Calculated properties

formula, symmetry, theory, elastic shear modulus [GPa], Young's modulus E [GPa], Poisson ratio, crystallographic density D_x [g cm⁻³], incompressibility K [GPa], A_U, expt.
monoclinic Mg2BN2Br, "C2/c, no. 15", r2SCAN, 31.1, 81.9, 0.32, 3.00, 69.9, 1.3, "Mg2BN2Br (monoclinic): density = 3.004 g/cm³ (powder, X-ray density)"